formula; symmetry; theory; remark; highest-frequency Γ mode without LO–TO splitting [1/cm]
InBN2; R3m; PET-OMAD-S (machine-learned potential); without LO-TO splitting; 1143
YLuIn2O6; P-3m1; MACE-MPA-0 (machine-learned potential); without LO-TO splitting; 607
TaNbO; P4mm; rVV10; without LO-TO splitting; 406
Hf4NbCrN6; Amm2; PET-OMat-S (machine-learned potential); without LO-TO splitting; 661
BaMgTe2; P4/mmm; vdW-DF-C09; without LO-TO splitting; 157
FeRuPtAu5; Pmm2; PBEsol; without LO-TO splitting; 195
FeNi4Zn2Sn; P4/mmm; MACE-MPA-0 (machine-learned potential); "not the ground state; doubtful: it relaxed to a cell whose proportions differ from the given one's by over 8%; without LO-TO splitting"; 228
scheelite-type ErAsO4; -; MACE-MPA-0 (machine-learned potential); without LO-TO splitting; 767
CoCu2In3; P-3m1; PBEsol; without LO-TO splitting; 175
GaB5N3As3; Cm; PET-OMAD-S (machine-learned potential); without LO-TO splitting; 1362
AuVF6; R-3; WC; without LO-TO splitting; 604
WCo2Ni; P4/mmm; BEEF-vdW; without LO-TO splitting; 250